AgInSiTe4 (space group I-4) by DFT-HSE06 => theoretical Eg 1.9 eV